Simulation summary

We ran PBEsol on tetragonal Mg$_{2}$CdZnO$_{4}$ (space group P$\bar{4}$m2) and found that its lowest optical phonon at the zone centre (negative if imaginary) is 77.05 cm⁻¹, its mean electronic relative permittivity is 4.205, its mean lattice thermal conductivity at 300 K is 20.57 W/(m K), its lattice thermal conductivity across the c axis at 300 K is 25.68 W/(m K), its lattice thermal conductivity along the c axis at 300 K is 10.34 W/(m K) and its mean lattice thermal conductivity at 300 K with a single isotope of each element is 21.82 W/(m K).